We ran DFT (r2SCAN) on PbGeSnSSe₂ (Amm2, orthorhombic) (remark: doubtful: the cell and its end members may not have kept one structure) and found that its mixing energy relative to Pb₂SnSSe₂ and Ge₂SnSSe₂ in the I4mm structure is 19.75 meV atom⁻¹.
We ran SevenNet-0 (machine-learned potential) on Pb3GeSn2S2Se4 (Amm2) (remark: doubtful: the cell and its end members may not have kept one structure) and found that its mixing energy relative to Pb₂SnSSe₂ and Ge₂SnSSe₂ in the I4mm structure is -4.819 meV atom⁻¹.
When PbGe3Sn2S2Se4 (Amm2) is calculated with B1WC (remark: doubtful: it includes the strain energy of another functional's geometry), the mixing energy relative to Pb₂SnSSe₂ and Ge₂SnSSe₂ in the I4mm structure is 2.490 meV atom⁻¹.